Computed values

Sc2SbSe [Pmmn] | DFT-r2SCAN | ΔH_f -1.46 eV/atom
YTa3O9 [Pmc2_1] | DFT-HSE06 | calculated energy gap 4.70 eV
Hf3SnC2Sb [R3m] | DFT-r2SCAN | calculated energy gap 0.00 eV
Ni4Si3As [Pm] | DFT-r2SCAN | magnetic moment per atom 0.00 μB per atom
Cu2GeO3 [Pma2] | DFT-r2SCAN | magnetic moment per atom 0.00 μB per atom
MnMo2O4 [Fd-3m] | r2SCAN+U | bulk modulus B 156 GPa
NaLa12Sn2VO24 [R-3] | DFT-r2SCAN (remark: the magnetic order is undecided) | magnetic moment per atom 0.05 μB per atom
In3AlAs4 [P-43m] | DD-RSH-CAM with spin-orbit coupling | calculated energy gap 1.03 eV